Simulation summary

At the r2SCAN level, Mn diffusion along the coincidence interface of Ru(0001) with Ti-terminated TiN(111) (matched at 16:13 surface cells, rotated by 13.9°, TiN strained by 0.3% and 0.3%) (remark: this method missed its lab check; an idealized interface) shows an energy of the segregated solute minus that at its most stable site in bulk Ru of -0.13 eV.
According to PBEsol, Sb diffusion along the [1-100] symmetric tilt boundary with a (11-22) boundary plane in hcp Ru (remark: the same calculation in r2SCAN missed its lab check) has an energy of the segregated solute minus that at its most stable site in bulk Ru of -0.56 eV.